r²SCAN run on cubic Ni4PdV (F-43m) finished: density of electronic states g(E) within roughly 0.4 eV on either side of the Fermi level = 0.940 states/eV per atom
r²SCAN run on HfFe4Ge2 (P42/mnm) finished: density of electronic states g(E) within roughly 0.4 eV on either side of the Fermi level = 0.662 states/eV per atom, spin polarisation in the vicinity of the Fermi level = -35.43 %, largest local magnetic moment (spin contribution) = 2.616 Bohr magnetons
PBEsol run on hexagonal Ga2CuMg6 (P-62m), neutral point defect V_Mg (12-fold site), 27-atom cell finished: density of electronic states g(E) within roughly 0.4 eV on either side of the Fermi level = 0.377 states/eV per atom
r²SCAN run on tetragonal AlNiRuNb (I-4m2), neutral point defect Ru_Nb, 32-atom cell finished: density of electronic states g(E) within roughly 0.4 eV on either side of the Fermi level = 0.591 states/eV per atom
MVS run on RuPtNi2 (P4/mmm) finished: density of electronic states g(E) within roughly 0.4 eV on either side of the Fermi level = 1.226 states/eV per atom
r²SCAN run on Sr2MgPt2Sn3 (Cm), Cd substituting for Sn (site 3 of 3), 1 in 12 finished: density of electronic states g(E) within roughly 0.4 eV on either side of the Fermi level = 0.389 states/eV per atom
LDA run on rhombohedral La2Ca3 (R-3m), neutral point defect Ca_i, 35-atom cell finished: density of electronic states g(E) within roughly 0.4 eV on either side of the Fermi level = 1.455 states/eV per atom
r²SCAN+SOC run on trigonal Ga6Au3Sr2 (P31m), neutral point defect V_Au, 33-atom cell finished: density of electronic states g(E) within roughly 0.4 eV on either side of the Fermi level = 0.389 states/eV per atom
MGGAC run on monoclinic BiGaSr4 (C2/c) finished: density of electronic states g(E) within roughly 0.4 eV on either side of the Fermi level = 0.566 states/eV per atom
N12 run on hexagonal Zn2Ir3La (P6/mmm), neutral point defect V_Ir, 36-atom cell finished: density of electronic states g(E) within roughly 0.4 eV on either side of the Fermi level = 0.759 states/eV per atom
optB88-vdW run on monoclinic AlRu6Zr5 (C2/m), point defect Ta_Zr (site 3 of 3), 1 in 10 finished: density of electronic states g(E) within roughly 0.4 eV on either side of the Fermi level = 0.287 states/eV per atom
HSE06 run on hexagonal NbSc2B6 (P6/mmm), neutral point defect Nb_Sc, 27-atom cell finished: density of electronic states g(E) within roughly 0.4 eV on either side of the Fermi level = 0.088 states/eV per atom
PBEsol run on Sc5ZrP6 (C2/m), neutral Sc-on-P antisite (site 2 of 2), 36-atom cell finished: density of electronic states g(E) within roughly 0.4 eV on either side of the Fermi level = 0.353 states/eV per atom
optB88-vdW run on cubic In2Ni6C (Fm-3m), neutral point defect V_In, 36-atom cell finished: density of electronic states g(E) within roughly 0.4 eV on either side of the Fermi level = 0.502 states/eV per atom
HSE06 run on tetragonal GaTi5Sb2 (I4/mcm), neutral point defect V_Sb, 32-atom cell finished: density of electronic states g(E) within roughly 0.4 eV on either side of the Fermi level = 0.567 states/eV per atom
LDA run on tetragonal InZr4Ge (P4/mcc), neutral point defect V_Ge, 24-atom cell finished: density of electronic states g(E) within roughly 0.4 eV on either side of the Fermi level = 0.999 states/eV per atom
r²SCAN run on tetragonal TaZr4N4 (I4/m), neutral point defect V_Zr, 36-atom cell finished: density of electronic states g(E) within roughly 0.4 eV on either side of the Fermi level = 0.359 states/eV per atom
r²SCAN+SOC run on orthorhombic MoNbTa2B4 (Amm2), neutral point defect V_B (site 1 of 3), 24-atom cell finished: density of electronic states g(E) within roughly 0.4 eV on either side of the Fermi level = 0.256 states/eV per atom
PBEsol run on hexagonal BiGaBa6Sb (P-6) finished: density of electronic states g(E) within roughly 0.4 eV on either side of the Fermi level = 1.014 states/eV per atom, enthalpy of mixing ΔH_mix from the P-62m end members Ba6GaSb2 and Ba6GaBi2 = 0.294 meV/atom
r²SCAN run on tetragonal Cu6LuO8 (I4/mmm) finished: density of electronic states g(E) within roughly 0.4 eV on either side of the Fermi level = 0.433 states/eV per atom
optPBE-vdW run on Cr2Te2BrI, free-standing 2D crystal finished: density of electronic states g(E) within roughly 0.4 eV on either side of the Fermi level = 0.230 states/eV per atom, spin polarisation in the vicinity of the Fermi level = 74.01 %, largest local magnetic moment (spin contribution) = 3.037 Bohr magnetons
HSE06 run on rhombohedral AlRuTi5C3 (R3m), point defect Si_C (site 3 of 3), 1 in 12 finished: density of electronic states g(E) within roughly 0.4 eV on either side of the Fermi level = 0.357 states/eV per atom
r²SCAN run on tetragonal BiAgNi6 (P4/mmm) finished: density of electronic states g(E) within roughly 0.4 eV on either side of the Fermi level = 0.926 states/eV per atom, spin polarisation in the vicinity of the Fermi level = -52.01 %, modulus of rigidity (Hill average) = 60.16 GPa, VRH-averaged elastic modulus E = 160.5 GPa, C11 = 256.6 GPa, C12 = 90.96 GPa
LDA run on cubic Pd (Fm-3m) finished: density of electronic states g(E) within roughly 0.4 eV on either side of the Fermi level = 1.800 states/eV per atom